Computed values

According to DFT (PBEsol), a neutral carbon vacancy (site 2 of 5) in Nb2Si3C5 (P3m1) (supercell size: 40 atoms) has a DOS within ~0.4 eV of EF of 0.366 states/eV per atom.
According to DFT-LDA, Co3Ni2Ag3 (Cmmm) has a DOS within ~0.4 eV of EF of 1.270 states/eV per atom, a spin polarization around the Fermi energy of -74.06 %, a largest atomic spin magnetic moment of 1.737 Bohr magnetons, a magnetocrystalline anisotropy energy (positive for an easy axis) of 0.002 meV atom⁻¹, a Ku of 0.026 MJ/m³ and an orbital magnetic moment of the most magnetic element of 0.121 Bohr magnetons.
According to r2SCAN+SOC, a neutral Mg vacancy (11-fold site) in CaMg6In4 (P-6m2) (33-atom cell) has a DOS within ~0.4 eV of EF of 0.347 states/eV per atom.
According to r2SCAN+SOC, a neutral Sn vacancy in BaMg6Sn2 (P4/mmm) (36-atom cell) has a DOS within ~0.4 eV of EF of 0.328 states/eV per atom.
According to HISS, a neutral titanium antisite on the palladium site in Ti2Pt3Pd3 (P6_3/mmc) (supercell size: 48 atoms) has a DOS within ~0.4 eV of EF of 0.220 states/eV per atom.
At the r2SCAN+rVV10 level, a silicon substitutional on antimony in Rh4Zn3Sb (I4/mmm) (on 1 of 4 sublattice sites) shows a DOS within ~0.4 eV of EF of 0.246 states/eV per atom.
At the DFT (PBEsol) level, a neutral nickel vacancy in Mg2NiAg (Fm-3m) (supercell size: 32 atoms) shows a DOS within ~0.4 eV of EF of 0.418 states/eV per atom.
At the r2SCAN meta-GGA level, P substituting for S (site 1 of 3) in a sheet of TaWS3Se (1 in 18) shows a DOS within ~0.4 eV of EF of 0.387 states/eV per atom.
According to DFT-LDA, L12 VPd3 has a DOS within ~0.4 eV of EF of 1.063 states/eV per atom, a spin polarization around the Fermi energy of 72.03 % and a largest atomic spin magnetic moment of 1.210 Bohr magnetons.
At the DFT (PBEsol) level, a silicon substitutional on phosphorus in NiAs-type AlP (on 1 of 24 sublattice sites) shows a DOS within ~0.4 eV of EF of 0.223 states/eV per atom.
According to SOGGA, a neutral Si vacancy (site 3 of 3) in La2TiIr3Si4 (P-4m2) (30-atom cell) has a DOS within ~0.4 eV of EF of 0.710 states/eV per atom.
According to HSE06 hybrid DFT, Y4AsSe3 (Pm-3m) has a DOS within ~0.4 eV of EF of 0.401 states/eV per atom.
According to HSE06 hybrid DFT, Zr2PdNi3In2 (P-4m2) has a DOS within ~0.4 eV of EF of 0.522 states/eV per atom.
At the DFT (PBEsol) level, a neutral strontium self-interstitial in SrPtAl6 (P4/mmm) (supercell size: 32 atoms) shows a DOS within ~0.4 eV of EF of 0.284 states/eV per atom.
At the optB88-vdW level, HfPd5Cu2 (C2/m) shows a DOS within ~0.4 eV of EF of 0.270 states/eV per atom.
According to r2SCAN-L, LaRh6Sn4 (P-6m2) has a DOS within ~0.4 eV of EF of 0.492 states/eV per atom.
According to HSE06 hybrid DFT, VMo3Ge5Si3 (Pm) has a DOS within ~0.4 eV of EF of 0.200 states/eV per atom.
According to vdW-DF-cx, Sc3Ir2NiSn3 (P-62m) (remark: doubtful) has a DOS within ~0.4 eV of EF of 0.319 states/eV per atom.
At the DFT (PBEsol) level, a silver substitutional on palladium in PdNiCuSn (Pmmm) (x_Ag = 12.5%) shows a DOS within ~0.4 eV of EF of 0.454 states/eV per atom.
According to DFT-LDA, a chromium substitutional on zinc in Ti2ZnN (P6_3/mmc) (on 1 of 8 sublattice sites) has a DOS within ~0.4 eV of EF of 0.635 states/eV per atom, a spin polarization around the Fermi energy of 3.79 %, a total spin magnetic moment of the cell of 2.78 Bohr magnetons and a largest atomic spin magnetic moment of 2.724 Bohr magnetons.
According to r2SCAN+rVV10, the neutral boron interstitial in NiGeP3 (Cc) (supercell size: 30 atoms) has a DOS within ~0.4 eV of EF of 0.302 states/eV per atom.
According to OFR2, KRuOCl4 (C2/m) has a DOS within ~0.4 eV of EF of 0.588 states/eV per atom, a spin polarization around the Fermi energy of -27.96 % and a largest atomic spin magnetic moment of 0.538 Bohr magnetons.
At the DFT (PBEsol) level, an iron substitutional on bismuth in anti-ThCr2Si2-type La2BiO2 (x_Fe = 11.1%) (remark: doubtful: the cells may differ in a second way, such as a distortion that only some of them made, so their differences needn't come from the stated change) shows a DOS within ~0.4 eV of EF of 0.189 states/eV per atom, a spin polarization around the Fermi energy of -28.70 %, a total spin magnetic moment of the cell of 2.076 Bohr magnetons and a largest atomic spin magnetic moment of 1.962 Bohr magnetons.
According to r2SCAN meta-GGA, Pd11Au4In9 (Cmmm) has a DOS within ~0.4 eV of EF of 0.336 states/eV per atom.